At the r2SCAN+SOC level, positive charge carriers (holes) in BaNb₂O₁₁P₂ (R3̄m, No. 166) shows a Seebeck coefficient at 600 K (doping 1e+18 per cm³) of 795 μV/K, a Seebeck coefficient at 600 K (doping 1e+19 per cm³) of 596 μV/K, a Seebeck coefficient at 600 K (doping 1e+20 per cm³) of 398 μV/K and a Seebeck coefficient at 600 K (doping 1e+21 per cm³) of 198 μV/K.

At the HSE06+SOC level, positive charge carriers (holes) in ZnGeO₃ ilmenite shows a Seebeck coefficient at 600 K (doping 1e+18 per cm³) of 874 μV/K, a Seebeck coefficient at 600 K (doping 1e+19 per cm³) of 675 μV/K, a Seebeck coefficient at 600 K (doping 1e+20 per cm³) of 477 μV/K and a Seebeck coefficient at 600 K (doping 1e+21 per cm³) of 281 μV/K.

At the r2SCAN+SOC level, holes in InMoO4F (C2/m) (remark: The holes are so heavy that they may hop rather than move in bands, which the calculation assumes) shows a Seebeck coefficient at 600 K (doping 1e+18 per cm³) of 815 μV/K, a Seebeck coefficient at 600 K (doping 1e+19 per cm³) of 617 μV/K, a Seebeck coefficient at 600 K (doping 1e+20 per cm³) of 418 μV/K and a Seebeck coefficient at 600 K (doping 1e+21 per cm³) of 220 μV/K.

According to HSE06+SOC, electrons in CdZnSe2 (P3m1) has a Seebeck coefficient at 600 K (doping 1e+18 per cm³) of -321 μV/K, a Seebeck coefficient at 600 K (doping 1e+19 per cm³) of -144 μV/K and a Seebeck coefficient at 600 K (doping 1e+20 per cm³) of -43 μV/K.

At the r2SCAN+SOC level, holes in BaBi2Nb2O9 (I4/mmm) shows a Seebeck coefficient at 600 K (doping 1e+18 per cm³) of 726 μV/K, a Seebeck coefficient at 600 K (doping 1e+19 per cm³) of 528 μV/K, a Seebeck coefficient at 600 K (doping 1e+20 per cm³) of 330 μV/K and a Seebeck coefficient at 600 K (doping 1e+21 per cm³) of 142 μV/K.

At the HSE06+SOC level, holes in Ba3Ge2B6O16 (P-1) (remark: The holes are so heavy that they may hop rather than move in bands, which the calculation assumes) shows a Seebeck coefficient at 600 K (doping 1e+18 per cm³) of 774 μV/K, a Seebeck coefficient at 600 K (doping 1e+19 per cm³) of 576 μV/K, a Seebeck coefficient at 600 K (doping 1e+20 per cm³) of 377 μV/K and a Seebeck coefficient at 600 K (doping 1e+21 per cm³) of 177 μV/K.

According to HSE06+SOC, electrons in LaBiO4 (C2/c) has a Seebeck coefficient at 600 K (doping 1e+18 per cm³) of -483 μV/K, a Seebeck coefficient at 600 K (doping 1e+19 per cm³) of -288 μV/K and a Seebeck coefficient at 600 K (doping 1e+20 per cm³) of -118 μV/K.

According to HSE06+SOC, CB electrons in PtCs₂F₆ (P3̄m1, No. 164) (remark: The electrons are so heavy that they may hop rather than move in bands, which the calculation assumes) has a Seebeck coefficient at 600 K (doping 1e+18 per cm³) of -802 μV/K, a Seebeck coefficient at 600 K (doping 1e+19 per cm³) of -604 μV/K, a Seebeck coefficient at 600 K (doping 1e+20 per cm³) of -405 μV/K and a Seebeck coefficient at 600 K (doping 1e+21 per cm³) of -207 μV/K.

At the r2SCAN+SOC level, holes in CaIn2O4 (Fd-3m) shows a Seebeck coefficient at 600 K (doping 1e+18 per cm³) of 865 μV/K, a Seebeck coefficient at 600 K (doping 1e+19 per cm³) of 667 μV/K, a Seebeck coefficient at 600 K (doping 1e+20 per cm³) of 469 μV/K and a Seebeck coefficient at 600 K (doping 1e+21 per cm³) of 270 μV/K.

At the r2SCAN+SOC level, CB electrons in barite-type SrSO₄ shows a Seebeck coefficient at 600 K (doping 1e+18 per cm³) of -492 μV/K, a Seebeck coefficient at 600 K (doping 1e+19 per cm³) of -296 μV/K and a Seebeck coefficient at 600 K (doping 1e+20 per cm³) of -122 μV/K.

According to HSE06+SOC, positive charge carriers (holes) in RbScS₂O₈ (P3̄m1, No. 164) has a Seebeck coefficient at 600 K (doping 1e+18 per cm³) of 834 μV/K, a Seebeck coefficient at 600 K (doping 1e+19 per cm³) of 636 μV/K, a Seebeck coefficient at 600 K (doping 1e+20 per cm³) of 438 μV/K and a Seebeck coefficient at 600 K (doping 1e+21 per cm³) of 238 μV/K.

According to HSE06+SOC, holes in Ba4Sn2O (P21/m) has a Seebeck coefficient at 600 K (doping 1e+18 per cm³) of -23 μV/K, a Seebeck coefficient at 600 K (doping 1e+19 per cm³) of -17 μV/K, a Seebeck coefficient at 600 K (doping 1e+20 per cm³) of 35 μV/K and a Seebeck coefficient at 600 K (doping 1e+21 per cm³) of 20 μV/K.